* monoclinic CoNiB₂ (C2/m), (1 0 0) facet, film thickness 3.6 Å: DFT-PBEsol surface energy σ 2.52 J m-2
* Ag2F (P-3m1), (11-20) surface, 7.2 Å film: DFT-PBEsol (remark: doubtful: it includes the strain energy of another functional's geometry) surface energy σ 0.80 J m-2
* rhombohedral Zn₂SSe (R3m), (11-20) facet, film thickness 7.9 Å: revPBE+D3(BJ) (remark: doubtful: it includes the strain energy of another functional's geometry) surface energy σ 0.66 J m-2
* monoclinic MgSn₂O₃ (P2₁/m), (0 1 0) facet, film thickness 6.0 Å: DFT-PBEsol (remark: doubtful: it includes the strain energy of another functional's geometry) surface energy σ 0.58 J m-2
* niccolite (NiAs), (11-20) facet, film thickness 5.5 Å: vdW-DF-cx (remark: doubtful: it includes the strain energy of another functional's geometry) surface energy σ 1.38 J m-2
* alpha-WP₂, (1 0 0) facet, film thickness 11.2 Å: rev-vdW-DF2 (remark: doubtful: it includes the strain energy of another functional's geometry) surface energy σ 1.84 J m-2
* Al2PAs (R3m), (11-20) surface, 9.9 Å film: DFT (LDA) (remark: doubtful: it includes the strain energy of another functional's geometry) surface energy σ 1.04 J m-2
* rhombohedral B₂CS (R3m), (11-20) facet, film thickness 5.8 Å: PET-OMAD-S (machine-learned potential) surface energy σ 1.24 J m-2
* tetragonal HfZrO₄ (I4₁/a), (1 1 0) facet, film thickness 3.5 Å: DFT-PBE surface energy σ 0.88 J m-2
* TaWN2 (Imm2), (100) surface, 4.4 Å film: PET-OMat-S (machine-learned potential) surface energy σ 2.29 J m-2
* tetragonal Ba₂SnPbO₆ (I4/m), (1 0 0) facet, film thickness 11.8 Å: SCAN (remark: doubtful: it includes the strain energy of another functional's geometry) surface energy σ 1.14 J m-2
* InBi (P4/nmm), (100) surface, 9.7 Å film: DFT-PBE (remark: doubtful: it includes the strain energy of another functional's geometry) surface energy σ 0.37 J m-2
* trigonal Pt₂Al₃ (P-3m1), (10-10) facet, film thickness 14.6 Å: rSCAN (remark: doubtful: it includes the strain energy of another functional's geometry) surface energy σ 2.00 J m-2
* GaAl2P3 (P3m1), (11-20) surface, 5.8 Å film: DFT-PBE (remark: doubtful: it includes the strain energy of another functional's geometry) surface energy σ 0.90 J m-2
* ScGa2Al3N6 (C2/m), (010) surface, 13.4 Å film: DFT-r2SCAN surface energy σ 2.98 J m-2
* Rb2CaH4 (I4/mmm), (001) surface, 7.3 Å film: PET-MAD-S 1.6 (machine-learned potential) surface energy σ 0.18 J m-2
* PbAl2HfO6 (P-3m1), (11-20) surface, 5.2 Å film: DFT (LDA) (remark: doubtful: it includes the strain energy of another functional's geometry) surface energy σ 1.03 J m-2
* zinc-blende GaP, (1 1 0) facet, film thickness 9.6 Å: CHGNet 0.3.0+D3(BJ) (machine-learned potential) surface energy σ 0.69 J m-2; vs experiment: surface energy = 1.9 J/m² (zinc-blende, (110) face)
* trigonal AuCuSb₂ (P-3m1), (10-10) facet, film thickness 14.9 Å: PET-OMAD-S (machine-learned potential) surface energy σ 0.54 J m-2
* Ag2CuSn (P21/m), (010) surface, 6.8 Å film: DFT-r2SCAN surface energy σ 0.80 J m-2
* trigonal Li₃LaCSe (P3m1), (11-20) facet, film thickness 10.1 Å: DFT-r2SCAN (remark: doubtful: it includes the strain energy of another functional's geometry) surface energy σ 0.67 J m-2
* heazlewoodite (Ni₃S₂), (0001) facet, film thickness 4.8 Å: RPBE (remark: doubtful: it includes the strain energy of another functional's geometry) surface energy σ 0.98 J m-2
* rhombohedral TiNbCN (R3m), (11-20) facet, film thickness 6.1 Å: DFT-PBEsol surface energy σ 3.18 J m-2
* trigonal ZrTaCN (P3m1), (11-20) facet, film thickness 7.9 Å: MACE-MPA-0 (machine-learned potential) surface energy σ 2.55 J m-2